With r2SCAN+rVV10, we obtain for tris(acetylacetonato)ruthenium adsorbed on AlN(0001), with NH2 on three in four of the top Al atoms and NH3 on the rest (1.00 nm² cell) (remark: not checked against measurements; crowded by its periodic images; the polar slab has an unscreened field) a molecular adsorption energy (negative if bound) of -0.89 eV.
With transition-state theory on rev-vdW-DF2//r2SCAN+rVV10, we obtain for the reaction MoO2Cl2 → MoO2Cl* + Cl* at a full inhibitor layer of butyl(dimethylamino)dimethylsilane (bound by SiMe2(nBu)(NMe2) → SiC8H20N* + ½ H2; 2.0 per nm²) on clean Mo(110) (1.54 nm² supercell, gas pressure 10 Pa) (remark: not checked against measurements; an upper limit; the adsorbed precursor is ionized, so this holds only at about one per cell; the inhibitors move aside, over an unknown barrier; with estimated vibrations) a log10 of the net rate per site in s⁻¹ at 250 °C, for this reaction in the absence of competing ones of 4.2, a log10 of the net rate per site in s⁻¹ at 400 °C, for this reaction in the absence of competing ones of 4.2 and a log10 of the net rate per site in s⁻¹ at 550 °C, for this reaction in the absence of competing ones of 4.1.
With rev-vdW-DF2, we obtain for the reaction Ti(N(CH3)2)2(NH2)* → Ti(HN(CH3)2)(N(CH3)2)(NH)* on N/Ti-terminated TiN(100) (remark: this method missed its lab check) an energy barrier for the surface reaction from the adsorbed initial state of 1.47 eV.
Calculations on a C atom (in C9H17N2O3Zr; bonded to 2 H, N and O) of the adsorbed product of the step O-Zr(C5H5)(NMe2)2* + O3 → O-Zr(C5H5)(NMe2)(NMeCH2-OOOH)* (earlier: ZrCp(NMe2)3 binds at O-H and loses NMe2 as HNMe2) on α-cristobalite SiO<sub>2</sub> (101) with silanol number α<sub>OH</sub> = 4.9 nm⁻² (single silanols) (θ = 0.61 nm⁻²) with r2SCAN on r2SCAN+rVV10 geometries (remark: the product may have lower forms) yield an atoms-in-molecules (AIM) charge on C in the ground state of 0.82 e, a final-state partial charge on C from Bader analysis, including the charge of the core hole of -0.31 e and a ΔN<sub>Bader</sub> of the adsorbate (core-hole state minus ground state, overestimates charge transfer) of 0.09.
Calculations on an unsupported ultrathin film of alpha-phase Al<sub>2</sub>O<sub>3</sub> (corundum, R-3c) consisting of 6 cation layers parallel to (11-20) (indexed with a = 4.8 Å, b = 4.8 Å, c = 13.0 Å, O adatoms in a peroxo configuration, 1 per 36 Å² cell on each face) with r2SCAN+rVV10 (remark: not checked against measurements) yield a surface energy per unit area (mean of both faces, relative to the crystal and free O2 at 0 K) of 2.62 J m-2, an energy relative to bulk corundum (α phase, R-3c) and isolated O<sub>2</sub> at 0 K of 483.4 meV per cation, an adsorption energy per O atom as peroxide, relative to the bare film and O<sub>2</sub> (negative if favorable) of 0.181 eV, a magnitude of the vacuum-level step across the film of 0.00 eV and a ΔIP vs. bare film (bulk VBM reference, mean of both surfaces) of 0.14 eV.
With r²SCAN, we obtain for an O atom (bonded to 1 In, 1 Ga and 1 Zn; 3.80 Å from the defect) at interstitial H (charge +1; as a hydroxyl; nearest metals Zn at 2.4 Å, Zn at 2.4 Å, Ga at 2.7 Å, In at 2.9 Å and Zn at 3.4 Å) in reduced-density amorphous InGaZnO<sub>4</sub> (ρ = 4.75 g cm⁻³) (remark: not checked against measurements; a learned potential made the glass; without the cell's charged background, about 0.2 eV higher per unit of positive charge; with the core hole its sign may differ) an initial-state oxygen 1s core-electron binding energy minus its mean value in the film without defects of -0.02 eV and a defect-induced initial-state shift in the O 1s binding energy of the same atom of 0.08 eV.
With transition-state theory on optB88-vdW//r2SCAN+rVV10, we obtain for the reaction OH* + AcOH → OAc* + H2O (AcOH = acetic acid) on amorphous HfO<sub>2</sub> film surface with an areal OH density of 6.7/nm² (1.19 nm² supercell, gas pressure 10 Pa) (remark: r2SCAN+rVV10 missed its lab check on sticking probabilities; one patch of a glass that a learned potential made; with estimated vibrations) an Arrhenius activation energy E<sub>a</sub> with the adsorbed state as initial state, T = 250 °C of 0.22 eV, a log10 of the rate constant from the adsorbed state in s⁻¹ at 250 °C of 11.0, a lg(k<sub>rev</sub>/s⁻¹), T = 250 °C of 13.0 and a log10 of the reactive uptake coefficient at 250 °C of 0.0.
With LC-ωPBE-D3(BJ)/SMD//B3LYP-D4 with no outer waters, we obtain for the aqueous equilibrium [Ru(H2O)6]³⁺ + C10H8N2 ⇌ [Ru(C10H8N2)(H2O)4]³⁺ + 2 H2O (ligand, in any protonation state: 2,2′-bipyridine) (remark: the same calculation in ωB97M-V/SMD missed its lab check; the method's mean absolute error on like measurements is 8.8 log units) a log K for binding at 25 °C of 28.6.
With rev-vdW-DF2, we obtain for TaSi<sub>2</sub>(10-12)-Si surface carrying an atomic F adlayer (slab area 1.53 × 10⁻¹⁴ cm² per cell) (remark: the surface itself rearranges; may be far too high, as forms that rebuild the surface were set aside) a work function at a coverage of 15.7 per nm² of 6.37 eV, a q<sub>Bader</sub> per adsorbate (average, 15.7 nm⁻²) of -0.85 e, a work function at a coverage of 19.6 per nm² of 6.66 eV and a q<sub>Bader</sub> per adsorbate (average, 19.6 nm⁻²) of -0.84 e.
Calculations on the recoil ejection of Cl from the surface of (OH + H)/Si(100)-(2×1) (one pair per dimer, all OH on one side of the row, then OH → Cl at 3.4 nm⁻²) (chlorine at the very top of the slab, attached through 1 Cl–Si bond, recoiling perpendicularly outward, 0 K, 1.18 nm² cell) with r2SCAN molecular dynamics (remark: this method missed its lab check on differences between elements' cohesive energies; from the kinematics of one elastic head-on hit from behind, so not a sputtering threshold) yield a minimum He projectile energy E<sub>min</sub> for the threshold recoil of 13.6 eV, a minimum Ne projectile energy E<sub>min</sub> for the threshold recoil of 5.38 eV, a minimum Ar projectile energy E<sub>min</sub> for the threshold recoil of 4.99 eV, a minimum Kr projectile energy E<sub>min</sub> for the threshold recoil of 5.95 eV, a minimum Xe projectile energy E<sub>min</sub> for the threshold recoil of 7.43 eV and an electron energy E<sub>e</sub> required to produce the threshold recoil in a head-on elastic collision of 74.9 keV.
Calculations on the reaction Ir(EtCp)(chd)(g) + 3/16 chd(g) → Ir(s) + cyclo[C(CHCH3)CHCHCHCH](g) + C6H6(g) + 9/8 CH4(g) (chd: 1,3-cyclohexadiene) with ωB97M(2) with measured sublimation enthalpies (remark: the same calculation in ωB97M-V missed its lab check) yield a reaction enthalpy at 298 K of 0.47 eV.
With r²SCAN, we obtain for Hf-site Co (CoHf) in hafnium zirconate (Pc, monoclinic) (spin magnetic moments of 2 and 3 μB in charge states +1 and 0, respectively, metastable in charge state 0) (remark: the same atoms are lower as another defect; this method missed its lab check) a transition level ε(+/0) measured from the VBM of 0.55 eV and a transition level ε(+/0) measured down from the CBM of 3.92 eV.